{"formula": "cubic CaRhCu4", "sg": "F-43m", "case": "Zn_Cu defect, 1 out of 16", "xc": "HSE06", "D(E) averaged from about 0.4 eV below to about 0.4 eV above EF [states/eV per atom]": 0.331}
{"formula": "rhombohedral Ca6CoNiMn2O12", "sg": "R32", "xc": "r2SCAN0", "remark": "not the ground state", "calculated energy gap [eV]": 4.09}
{"formula": "triclinic Pd3Cu7", "sg": "P-1", "case": "Ag_Pd defect (next to 12 Cu), 1 out of 9", "xc": "r2SCAN", "substitution energy E_sub [eV]": 0.67}
{"formula": "monoclinic CsHgBrI2", "sg": "P21/m", "xc": "HSE06", "volume [Å3/atom]": 51.2}
{"formula": "orthorhombic YFe6Ga6", "sg": "Immm", "case": "neutral Y_Fe defect (site 2 of 2), pure-element reservoirs, 26-atom supercell", "xc": "r2SCAN", "remark": "doubtful", "defect formation enthalpy ΔHf [eV]": 2.46}
{"formula": "tetragonal GaB4P4Sb", "sg": "I-4", "case": "neutral H_i defect, 30 atoms per supercell", "xc": "PBEsol", "calculated largest gap near EF [eV]": 0.543, "calculated HOMO-LUMO gap [eV]": 0.000}
{"formula": "monoclinic Zr2Ti3Ge4", "sg": "P21/c", "xc": "LDA", "remark": "doubtful: it includes the strain energy of another functional's geometry", "heat of formation [eV per atom]": -0.90}
{"formula": "triclinic Cs2MnSnTe4", "sg": "P-1", "case": "Bi_Mn defect, 1 out of 4", "xc": "mBEEF", "remark": "doubtful: it includes the strain energy of another functional's geometry", "substitution energy E_sub [eV]": 1.82}
{"formula": "Zr3TiN4", "sg": "I4/mmm", "case": "(100) surface, 4.5 Å film", "xc": "HSE06", "calculated energy gap [eV]": 0.00}
{"formula": "TlSe-type In0.5Ga0.5Te", "sg": "I4/mcm", "case": "Sn_In defect, 1 out of 8", "xc": "HSE06", "remark": "doubtful: it includes the strain energy of another functional's geometry", "substitution energy E_sub [eV]": 0.93}
{"formula": "tetragonal K3InBr4", "sg": "I4/mmm", "xc": "r2SCAN+D3(BJ)-ATM", "volume [Å3/atom]": 35.4}
{"formula": "(001) tetragonal TiNb4C4 surface", "sg": "I4/m", "case": "4.4-Å-thick slab", "xc": "r2SCAN+SOC", "remark": "doubtful", "E_vac − EF [eV]": 3.36}
{"formula": "rhombohedral Hf4C3S", "sg": "R-3m", "xc": "r2SCAN", "a [Å]": 3.355, "unit cell dimension c [Å]": 33.96}
{"formula": "(110) cubic Ti2WAl surface", "sg": "Fm-3m", "case": "11.1-Å-thick slab", "xc": "PBEsol", "E_vac − EF [eV]": 4.49}
{"formula": "ZnS2C2O6F6", "sg": "R-3", "case": "sheet, 2 layers", "xc": "rVV10", "VBM depth below vacuum [eV]": 7.79}
{"formula": "(010) monoclinic V9W surface", "sg": "P21/m", "case": "8.4-Å-thick slab", "xc": "WC", "remark": "doubtful: it includes the strain energy of another functional's geometry", "surface energy γ [J/m^2]": 2.86}